## Hf2Ti5N7 [No. 12], C2/m order with 43% unlike pairs
GFN1-xTB (tight binding) results
energy relative to the C2/m order with 52% unlike pairs: 51.50 meV/atom

## La3PbN [No. 221], at 1 GPa
DFT-PBE results
lowest optical phonon at the zone centre (negative if imaginary): 74.75 cm⁻¹

## HfVO4 [Pc], -3% biaxial strain in the (001) plane
DFT-r2SCAN results
remark: doubtful
energy relative to the unstrained cell: 24.79 meV/atom

## HfZrSi2O8 [No. 6]
DFT-PBE results
volume: 11.1 Å³ per atom